Calculated properties

Crystal & Space group & System & Functional & Result \\
\hline
chalcopyrite ZnSiAs2 & I-42d & Ga substituting for Zn, 1 in 8 & r2SCAN meta-GGA & substitution energy 1.06 eV \\
Zn2Mg3CdO6 & Cm & - & MACE-MPA-0+D3(BJ) (machine-learned potential) & incompressibility 120 GPa \\
ScBaAs & P4/nmm & - & PET-MAD-S 1.6 (machine-learned potential) & formation energy per atom -1.08 eV atom⁻¹ \\
LiScPdSn & F-43m & neutral Sn vacancy, 32-atom cell, from the pure elements & r2SCAN meta-GGA & formation energy 3.91 eV \\